With optPBE-vdW, we obtain for neutral V_Sb (site 7 of 7) in In₄Ga₃Sb₇ (No. 44) (28 atoms per supercell, pure elements as reference) (remark: doubtful: it includes the strain energy of another functional's geometry) a formation energy of 1.60 eV.
With LDA, we obtain for neutral V_Zn in Ag₂ZnAsS₄ (No. 82) (32 atoms per supercell, pure elements as reference) (remark: doubtful: it includes the strain energy of another functional's geometry) a formation energy of 1.89 eV.
Calculations on a neutral Mg-on-In antisite (site 4 of 4) in SrMg2In9 (P4/mmm) (24-atom cell, from the pure elements) with vdW-DF3-opt1 (remark: doubtful: it includes the strain energy of another functional's geometry) yield a formation energy of -0.02 eV.
Calculations on a neutral Cs interstitial in CsYCdBr6 (P312) (27-atom cell, from the pure elements) with r2SCAN yield a formation energy of -1.00 eV.
Calculations on neutral Taᵢ in Zr₂TaSe₅Te (No. 1) (36 atoms per supercell, pure elements as reference) with TM (remark: doubtful: it includes the strain energy of another functional's geometry) yield a formation energy of 0.25 eV.
With PBEsol, we obtain for neutral Bi_Ti in Ti₆InBi (No. 200) (32 atoms per supercell, pure elements as reference) a formation energy of 0.69 eV.
Calculations on neutral Oᵢ in SnB₂TiO₆ (No. 148) (40 atoms per supercell, pure elements as reference) with r2SCAN+rVV10 (remark: doubtful: it includes the strain energy of another functional's geometry) yield a formation energy of -1.01 eV.
Calculations on neutral La_Ru (next to 3 In and 6 La) in LaRuIn (No. 157) (27 atoms per supercell, pure elements as reference) with HSE06 (remark: doubtful: it includes the strain energy of another functional's geometry) yield a formation energy of 0.89 eV.